Calculated properties

At the r2SCAN+rVV10 level, a vacuum-separated ZrO$_2$ (010) slab containing 6 cation layers and constructed from the monoclinic structure (space group P21/c) (HF coverage of 2 per 27 Å² on each side) (remark: not checked against measurements) shows a bond length averaged over cation layer 1 as counted from each of the two surfaces of 2.119 angstrom, a bond length averaged over cation layer 2 as counted from each of the two surfaces of 2.145 angstrom and a bond length averaged over cation layer 3 as counted from each of the two surfaces of 2.142 angstrom.
According to r2SCAN+rVV10, a free-standing Hf$_{0.5}$Zr$_{0.5}$O$_2$ slab (parent phase: polar orthorhombic Pca21, orientation: (101), cation layers: 8) (P along c, Hf and Zr ordered on alternate planes, F substituted for 1 O per 37 Å² on each face, 2 F per O removed) (remark: not checked against measurements; it may have no barrier to the lower form; only metastable) has a mean nearest-neighbor cation–anion distance in cation layer 1 from the polarization's positive face of 2.074 angstrom, a mean nearest-neighbor cation–anion distance in cation layer 2 from the polarization's positive face of 2.116 angstrom, a mean nearest-neighbor cation–anion distance in cation layer 3 from the polarization's positive face of 2.131 angstrom, a mean nearest-neighbor cation–anion distance in cation layer 4 from the polarization's positive face of 2.125 angstrom, a mean nearest-neighbor cation–anion distance in cation layer 5 from the polarization's positive face of 2.123 angstrom and a mean nearest-neighbor cation–anion distance in cation layer 6 from the polarization's positive face of 2.131 angstrom.
At the r2SCAN+rVV10 level, a nonpolar o-phase (Pbcn) HfO$_2$ (001) film with 6 layers of metal ions and vacuum on both sides (H$_2$O adsorbed on both surfaces at 2 per 28 Å² each, indexed to lattice parameters 4.9, 5.7 and 5.2 Å) (remark: not checked against measurements) shows a bond length averaged over cation layer 1 as counted from each of the two surfaces of 2.081 angstrom, a bond length averaged over cation layer 2 as counted from each of the two surfaces of 2.083 angstrom and a bond length averaged over cation layer 3 as counted from each of the two surfaces of 2.081 angstrom.